| Crystal | Space group | Theory | Result | measured |
|---|---|---|---|---|
| Ba4Nb3O12 | P63mc | DFT-r2SCAN | density 5.99 g/cm³ | - |
| CeCl3·7H2O | P-1 | r2SCAN+rVV10 | energy above hull 0.0 meV/atom; cohesive energy 3.80 eV/atom; density 2.37 g/cm³ | density 2.244 g/cm³ (X-ray density) |